First-principles data

amorphous SiO2 with a surface F coverage of 4.1 nm⁻², etch step (*O)SiF3 + CH3F(g) → *OCH3 + SiF4(g) (CH3F breaking the last Si-O back bond; once the site has reacted with 1 HF), at the Si that starts bonded to F at 1.56, F at 1.57, F at 1.57 and O at 1.61 Å, whose 1.61 Å bond breaks, 1.45 nm² cell by r²SCAN+rVV10 (remark: one patch of a glass that a learned potential made; one site of one small amorphous model; the surface is metastable, as it has a lower form) -> length of the newly formed O–C bond in the product 1.43 Å